{"compound": "a-SiO₂ with a surface OH coverage of 4.1 per nm²", "system": "reaction O-H* + MoO2Cl2 → O-MoO2Cl* + HCl at a full inhibitor layer of bis(dimethylamino)dimethylsilane (bound by SiMe2(NMe2)2 + H* → SiC4H12N* + C2H7N; 2.1 per nm²), less one molecule per cell,, 1.45 nm² periodic slab, gas held at 10 Pa", "method": "transition-state theory on optB88-vdW//r2SCAN+rVV10", "remark": "not checked against measurements; a higher saddle may lie on the way; an unconfirmed saddle; one patch of a glass that a learned potential made; the reference layer relaxed to a lower form; the slab has a lower form; with estimated vibrations", "log10 of the net rate per site in s⁻¹ at 250 °C, ignoring competing reactions": -1.4, "log10 of the net rate per site in s⁻¹ at 400 °C, ignoring competing reactions": -1.3, "log10 of the net rate per site in s⁻¹ at 550 °C, ignoring competing reactions": -1.2}
{"compound": "clean TiN (100) facet", "system": "reaction Ru(EtCp)(dmpd) → Ru(EtCp)* + dmpd* (Ru(EtCp)(dmpd) = (2,4-dimethylpentadienyl)(ethylcyclopentadienyl)ruthenium) at a full inhibitor layer of aniline (bound by aniline → C6H6N* + ½ H2; 4.5 per nm²), less one molecule per cell,, 1.78 nm² periodic slab, gas held at 10 Pa", "method": "transition-state theory on r2SCAN+rVV10", "remark": "not checked against measurements; a structure isn't fully relaxed; from a constrained structure, not a true saddle; its electronic state is in doubt; the final products' energy is unknown; the inhibitors move aside, over an unknown barrier; with estimated vibrations", "log10 of the net rate per site in s⁻¹ at 150 °C, ignoring competing reactions": -44.3, "log10 of the net rate per site in s⁻¹ at 250 °C, ignoring competing reactions": -36.1, "log10 of the net rate per site in s⁻¹ at 350 °C, ignoring competing reactions": -30.6}
{"compound": "a-Si₃N₄ surface bearing 4.3 NH₂ groups and 4.3 NH groups per nm²", "system": "reaction [C5H7O2]* + Hf(MeCp)2Me(OMe) → Me* + [C5H7O2]Hf(MeCp)2(OMe) (Hf(MeCp)2Me(OMe) = methoxo(methyl)bis(methylcyclopentadienyl)hafnium) at a full inhibitor layer of acetylacetone (enol) (bound by Hacac + NH2* → C5H7O2* + NH3; 3.4 per nm²), 1.16 nm² periodic slab, gas held at 10 Pa", "method": "transition-state theory on optB88-vdW//r2SCAN+rVV10", "remark": "not checked against measurements; from a constrained structure, not a true saddle; its edge-sharing tetrahedra may be unusually reactive; one patch of a glass that a learned potential made; the final products' energy is unknown; the slab has a lower form; with estimated vibrations", "log10 of the net rate per site in s⁻¹ at 150 °C, ignoring competing reactions": -64.5, "log10 of the net rate per site in s⁻¹ at 250 °C, ignoring competing reactions": -53.1, "log10 of the net rate per site in s⁻¹ at 350 °C, ignoring competing reactions": -45.4}
{"compound": "a-HfO₂ with a surface OH coverage of 6.7 per nm²", "system": "reaction [C2H3O2]* + Hf(MeCp)2Me2 → Me* + [C2H3O2]Hf(MeCp)2Me* (Hf(MeCp)2Me2 = dimethylbis(methylcyclopentadienyl)hafnium) at a full inhibitor layer of acetic acid (bound by AcOH + OH* → C2H3O2* + H2O; 6.7 per nm²), less one molecule per cell,, 1.19 nm² periodic slab, gas held at 10 Pa", "method": "transition-state theory on HSE06-D3(BJ)//r2SCAN+rVV10", "remark": "not checked against measurements; one patch of a glass that a learned potential made; the product can fall back, so it assumes a further step that takes 1 s; with estimated vibrations", "log10 of the net rate per site in s⁻¹ at 150 °C, ignoring competing reactions": -21.6, "log10 of the net rate per site in s⁻¹ at 250 °C, ignoring competing reactions": -20.4, "log10 of the net rate per site in s⁻¹ at 350 °C, ignoring competing reactions": -19.5}
{"compound": "a-Al₂O₃ with a surface OH coverage of 7.2 per nm²", "system": "reaction O-H* + Hf(MeCp)2Me2 → O-Hf(MeCp)Me2* + MeCpH (Hf(MeCp)2Me2 = dimethylbis(methylcyclopentadienyl)hafnium), 2.22 nm² periodic slab, gas held at 10 Pa", "method": "transition-state theory on HSE06-D3(BJ)//r2SCAN+rVV10", "remark": "r2SCAN+rVV10 missed its lab check on sticking probabilities; includes a surface proton's move; one patch of a glass that a learned potential made; the slab has a lower form; with estimated vibrations", "log10 of the net rate per site in s⁻¹ at 150 °C, ignoring competing reactions": -0.3, "log10 of the net rate per site in s⁻¹ at 250 °C, ignoring competing reactions": -0.8, "log10 of the net rate per site in s⁻¹ at 350 °C, ignoring competing reactions": -1.2, "log10 of the net rate per site in s⁻¹ at 450 °C, ignoring competing reactions": -1.4}
{"compound": "pristine W(110)", "system": "reaction iPrOH → C3H7O* + H* (by C-H scission; iPrOH = isopropanol), 1.13 nm² periodic slab, gas held at 10 Pa", "method": "transition-state theory on r2SCAN+rVV10", "remark": "this method missed its lab check on sticking probabilities; a lower path may exist; assumes that the H is carried off; with estimated vibrations", "log10 of the net rate per site in s⁻¹ at 150 °C, ignoring competing reactions": 4.5, "log10 of the net rate per site in s⁻¹ at 250 °C, ignoring competing reactions": 4.5, "log10 of the net rate per site in s⁻¹ at 350 °C, ignoring competing reactions": 4.4, "log10 of the net rate per site in s⁻¹ at 450 °C, ignoring competing reactions": 4.3}
{"compound": "pristine Ru(0001)", "system": "reaction TiCl4 → TiCl4* (between the inhibitors) at a full inhibitor layer of bis(dimethylamino)dimethylsilane (bound by SiMe2(NMe2)2 → SiC6H17N2* + ½ H2; 1.9 per nm²), 1.57 nm² periodic slab, gas held at 10 Pa", "method": "transition-state theory on optB88-vdW//r2SCAN+rVV10", "remark": "not checked against measurements; from a constrained structure, not a true saddle; other bonds change too; the adsorbed precursor is ionized, so this holds only at about one per cell; the inhibitors move aside, over an unknown barrier; the top may be a constrained point on the way into the layer; with estimated vibrations", "log10 of the net rate per site in s⁻¹ at 150 °C, ignoring competing reactions": 4.3, "log10 of the net rate per site in s⁻¹ at 250 °C, ignoring competing reactions": 4.2, "log10 of the net rate per site in s⁻¹ at 350 °C, ignoring competing reactions": 3.1}
{"compound": "pristine Cu(111)", "system": "reaction MoCl5 → MoCl4* + Cl* at a full inhibitor layer of acetylacetone (enol) (bound by Hacac → C5H7O2* + ½ H2; 2.7 per nm²), less one molecule per cell,, 1.48 nm² periodic slab, gas held at 10 Pa", "method": "transition-state theory on rev-vdW-DF2//r2SCAN+rVV10", "remark": "not checked against measurements; an unconfirmed saddle; the product can fall back, so it assumes a further step that takes 1 s; with estimated vibrations", "log10 of the net rate per site in s⁻¹ at 250 °C, ignoring competing reactions": 0.0, "log10 of the net rate per site in s⁻¹ at 400 °C, ignoring competing reactions": 0.1, "log10 of the net rate per site in s⁻¹ at 550 °C, ignoring competing reactions": 0.2}